Compound; System; Theory; Remark; Estimated outward translational kinetic energy of emitted Cl2(SiH) far from the surface, given a recoil of 5.333 eV [eV]
Si(100)-(2×1), with one H on each dimer atom, then modified (added HCl: 2.5 per nm²); recoil ejection of Cl from the surface, kick along the outward normal to the Cl atom, which has 1 Cl-Si bond to the surface and is outermost, 1.18 nm² cell at 0 K; r²SCAN molecular dynamics; not checked against measurements; 0.28